reaction Si3H8* + Cl* → SiH3SiH2SiH2* + HCl* on Ni-terminated δ-Ni2Si(100) (axes b < a < c) precovered with 5.7 Cl per nm², in-plane cell area 1.05 nm² by optB88-vdW//rev-vdW-DF2 (remark: the same calculation in rev-vdW-DF2 missed its lab check on clean surfaces' barriers; the barrier may be too high, as the path starts above the reactants' lowest state; the layer rearranges into a higher form than its reference, and a lower one may exist; close to its periodic image, so may depend on the cell's size; the clean surface's value is doubtful) -> difference in gas-referenced transition-state energy between the covered and clean surfaces (covered − clean) 2.40 eV
elementary step Mo(PF3)6* → Mo(PF3)5* + PF3* on Mo(110) at an N precoverage of 4.6 nm⁻², in-plane cell area 1.75 nm² by RPBE//rev-vdW-DF2 (remark: the layer rearranges into a higher form than its reference, and a lower one may exist; the search may have missed a lower arrangement of the layer; only an estimate, as no saddle converged; the clean surface's cell may differ in width; the clean surface's value is doubtful) -> difference in gas-referenced transition-state energy between the covered and clean surfaces (covered − clean) 0.64 eV
surface reaction CH3CH2OH_ads → CH3CHOH_ads + H_ads on Ru(0001) with 5.9 × 10¹⁴ cm⁻² of preadsorbed CH3, in-plane cell area 1.02 nm² by rev-vdW-DF2 (remark: this method missed its lab check on clean surfaces' barriers; it binds differently on the clean surface) -> difference in gas-referenced transition-state energy between the covered and clean surfaces (covered − clean) 0.54 eV
surface reaction NH3(ads) → NH2(ads) + H(ads) on Cp-covered Rh(211) (1.7 Cp nm⁻²), in-plane cell area 1.78 nm² by rev-vdW-DF2 (remark: this method missed its lab check on clean surfaces' barriers; the search may have missed a lower arrangement of the layer; the clean surface's cell may differ in width) -> difference in gas-referenced transition-state energy between the covered and clean surfaces (covered − clean) 0.16 eV
reaction Si2Cl6* → 2 SiCl3* on Si-terminated tetragonal MoSi2(112) precovered with 2.4 (CH3)3CN per nm², in-plane cell area 1.65 nm² by r²SCAN+rVV10//rev-vdW-DF2 (remark: the same calculation in rev-vdW-DF2 missed its lab check on clean surfaces' barriers; the clean surface's value is doubtful; only an estimate, as no saddle converged; the clean surface's cell may differ in width; it binds differently on the clean surface) -> difference in gas-referenced transition-state energy between the covered and clean surfaces (covered − clean) 1.35 eV
reaction Ir(EtCp)(chd)* → Ir(chd)* + (EtCp)* on Ir(111) precovered with 3.7 NH per nm², 1.61 nm² cell, chd: 1,3-cyclohexadiene by rev-vdW-DF2 (remark: this method missed its lab check on clean surfaces' barriers; the layer has a lower arrangement that the search missed; the search may have missed a lower arrangement of the layer; DFT didn't follow the whole path; the saddle is mainly another motion than the bond's breaking; it binds differently on the clean surface; the clean surface's value is doubtful) -> difference in gas-referenced transition-state energy between the covered and clean surfaces (covered − clean) 1.07 eV
elementary step AlH(CH3)2* → Al(CH3)2* + H* on Al3Sc(111) (Al/Sc termination, Cl precoverage 8.6 nm⁻²), in-plane cell area 1.16 nm² by rev-vdW-DF2 (remark: this method missed its lab check on clean surfaces' barriers; the saddle has no imaginary mode on a rigid slab; the layer rearranges into a higher form than its reference, and a lower one may exist; it binds differently on the clean surface) -> difference in gas-referenced transition-state energy between the covered and clean surfaces (covered − clean) 0.39 eV
decomposition of SiH2I2* to SiHI2* + H* over silicon-terminated Mo3Si(110) with preadsorbed iodine (5.9 atoms/nm²), in-plane cell area 1.35 nm² by r²SCAN+rVV10//rev-vdW-DF2 (remark: the same calculation in rev-vdW-DF2 missed its lab check on clean surfaces' barriers; the layer rearranges into a higher form than its reference, and a lower one may exist; it binds differently on the clean surface) -> difference in gas-referenced transition-state energy between the covered and clean surfaces (covered − clean) 2.53 eV